Compound  Space group  Case  Functional  Remark  Result
GaN(0001) with 75% of the surface Ga atoms terminated by OH and 25% by H₂O, after replacement of 2.9 OH/nm² with Br  -  reaction OH(surface) + HBr(g) → Br(surface) + H2O(g), A = 1.05 nm² per surface cell  RPBE//r2SCAN+rVV10  not checked against measurements; a rebuilt layer, which a real surface needn't reach; the polar slab has an unscreened field; the starting surface has a lower form  mean reaction energy (from zero up to this coverage) -0.65 eV; mean reaction energy (from 1.0 per nm² up to this coverage) -0.73 eV
In-Zn-O in the amorphous phase (In:Zn at. ratio 1:5)  -  Zn atom (bonded to 4 O at 1.94 to 2.00 Å) (the higher in coupling of 2 such), quenched sample no. 3, free of defects  HSE06 on r2SCAN geometries  such values missed their lab check; a learned potential made the glass  quadrupole coupling C_Q of ⁶⁷Zn 17.6 MHz
gas-phase oxidative addition Ru(acac)2(CO) + CH3CH2I → Ru(C2H5)(acac)2I(CO)  -  acac: acetylacetonate  r2SCAN-D4//ωB97X-D3(BJ)  the same calculation in ωB97M-V missed its lab check on transition metals' reaction enthalpies; the path may end in a higher isomer of the product  reaction enthalpy at 298 K 2.2 kJ/mol
PtAl₂ intermetallic  Fm3̄m, no. 225  isolated 0.83 nm thick (110) slab, number of atomic layers N = 4  r2SCAN  not checked against measurements  excess energy over the bulk crystal (0 K) 0.380 eV/atom; excess energy per nominal surface area (0 K) 1.49 J/m²
gaseous Co(C2Me2)(CO)2(NO)  -  name: (2-butyne)dicarbonyl(nitrosyl)cobalt  G0W0@ωB97X-D3(BJ)//ωB97X-D3(BJ)  not checked against measurements; spin-contaminated  binding energy of occupied level 13 (counted from the highest, with levels of like energy grouped) 14.6 eV; binding energy of occupied level 14 (counted from the highest, with levels of like energy grouped) 14.6 eV; binding energy of occupied level 15 (counted from the highest, with levels of like energy grouped) 14.8 eV; binding energy of occupied level 16 (counted from the highest, with levels of like energy grouped) 14.9 eV; binding energy of occupied level 17 (counted from the highest, with levels of like energy grouped) 15.0 eV; binding energy of occupied level 18 (counted from the highest, with levels of like energy grouped) 15.1 eV
aqueous Si-O scission with H₃PO₄ as the etching species (Si(OH)F₂-OSiH₃ cluster for SiO₂)  -  explicit solvation by 6 further H2O, 1 mol dm⁻³ etchant, by an associative mechanism  ωB97M-V/C-PCM//B3LYP-D4  this method missed its lab check  Gibbs energy barrier at 25 °C (largest rise from the reactants or any minimum reached first) 71.6 kJ/mol; log10 of the Eyring rate per bond in s⁻¹ (25 °C, 1 mol/L of etchant) 0.3
substitutional defect Fe_Te in an unsupported 2H-MoTe₂ sheet one monolayer thick  -  -  rev-vdW-DF2  such values missed their lab check  transition level above valence band (+1/0) 0.30 eV; transition level below conduction band (+1/0) 0.80 eV; transition level relative to the vacuum level (+1/0) -4.78 eV; transition level above valence band (0/-1) 1.00 eV; transition level below conduction band (0/-1) 0.11 eV; transition level relative to the vacuum level (0/-1) -4.08 eV
m-HfO₂(001) on a-SiO₂  -  Si atom (bonded to 4 O at 1.56 to 1.79 Å; 3.5 Å from the defect's centre; 2.9 Å into the amorphous SiO2 from the interface) at an O vacancy (charge +2; 3.4 Å into the amorphous SiO2 from the interface) in a stack  PBEsol ΔSCF on HSE06 geometries  atoms' shifts narrowly missed their lab check; one small model of the interface; atoms move off their sites; the frozen core made Si's shifts 12% too large in test molecules  core-level Si 2p binding-energy shift (relative to the mean line inside the amorphous SiO2 without the defect) 1.23 eV; initial-state part of the Si 2p shift (relative to the mean line inside the amorphous SiO2 without the defect) 1.50 eV; final-state (screening) part of the Si 2p shift (relative to the mean line inside the amorphous SiO2 without the defect) -0.27 eV
fluorinated m-HfO₂(1̄11) slab with 18.3 F atoms per nm² of surface  -  Hf atom (bonded to 4 N, and to F of the surface) of intact adsorbed Hf(NEtMe)4, areal coverage of 0.76 per square nanometer  r2SCAN ΔSCF on r2SCAN+rVV10 geometries  not checked against measurements; the surface is metastable, as it has a lower form; a bond of the surface opens; less sure for a transition metal in a compound  core-level Hf 4f7/2 binding-energy shift (relative to Hf bonded to 4 N in gaseous Hf(NEtMe)4) 1.47 eV; initial-state part of the Hf 4f7/2 shift (relative to Hf bonded to 4 N in gaseous Hf(NEtMe)4) 2.23 eV; final-state (screening) part of the Hf 4f7/2 shift (relative to Hf bonded to 4 N in gaseous Hf(NEtMe)4) -0.76 eV
Sn_Zn defect near the interface between amorphous Al₂O₃ and the amorphous InGaZn₄O₇ beneath it  -  3-coordinated site (all O) in amorphous Al₂O₃, 0.3 Å away from interface 2  HSE06  one site in one model; this method missed its lab check  isotropic Sn-119 hyperfine coupling of the atom with the most spin (charge state +1) -19459.0 MHz
the reactant complex of the gas-phase abstraction Al(N(CH3)2)3 + CH3 → Al(CH3NCH2)(N(CH3)2)2 + CH4  -  doublet  ωB97X-D3(BJ)  -  entropy at 298 K and 1 bar relative to the separated reactants -133.9 J/(mol K); Al-C distance (additional bond between the two reactants) 1.97 Å; Al-C Mayer bond order (additional bond between the two reactants) 1.12; total Hirshfeld charge on the first reactant's atoms 0.23 e; net spin population on the first reactant's atoms 1.00
amorphous SiO2 with 4.1 OH per nm²  -  band of the Si-O stretch of OH bonded to Si (mixed with the motion of the slab's own bonds; the lower in wavenumber of 2 such; 3 modes per cell), 1.5 nm² cell  PBEsol  not checked against measurements; one small patch, and a learned potential made the glass; rough, from few k-points  infrared intensity (per cell, summed over both in-plane directions) 690 km/mol